{"compound": "diffusion of the Si vacancy along the coincidence interface of C54 TiSi2(001) with Ta-terminated WC-type TaN(0001)", "system": "7:19 surface cell match, 4.2° rotation, TaN strained by -1.2% and -1.8%, a < b < c setting", "method": "DFT (PBEsol)", "remark": "the same calculation in r2SCAN missed its lab check; an idealized interface", "segregation energy relative to the same defect in bulk TiSi2 (negative = favourable) [eV]": -1.00}
{"compound": "diffusion of the interstitial N along the coherent interface of C54 TiSi2(001) with O-terminated α-quartz SiO2(0001)", "system": "matched at 1:1 surface cells, rotated by 0.1°, SiO2 strained by -2.9% and -3.4%, with a the shortest axis and c the longest", "method": "RPBE", "remark": "the same calculation in r2SCAN missed its lab check; an idealized interface", "segregation energy relative to the same defect in bulk TiSi2 (negative = favourable) [eV]": -2.26}
{"compound": "diffusion of the pair of substitutional Cl and a vacancy on Si sites along the (011) twin boundary in C54 TiSi2", "system": "with a the shortest axis and c the longest", "method": "r2SCAN meta-GGA", "remark": "not checked against measurements", "segregation energy relative to the same defect in bulk TiSi2 (negative = favourable) [eV]": -1.10}